compound & space group & method & bulk modulus [GPa] \\
\hline
Al3Pd2 & I4/mmm, no. 139 & r²SCAN & 151 \\
InPt7Si2 & I4/mmm, no. 139 & r²SCAN & 223 \\
C12H8CoCuN8O4 & C2/c, no. 15 & r²SCAN+rVV10 & 21 \\
Cu3Ge4InSr2 & P-4m2, no. 115 & r²SCAN & 73 \\
CCrV & P21/c, no. 14 & r²SCAN & 199 \\
Er7IrI12 & R-3 & r²SCAN+rVV10 & 23 \\
Nb2SeTe2 & C2/m, no. 12 & r²SCAN & 51 \\
Cu3Se2F2 & P21/c & r²SCAN & 45 \\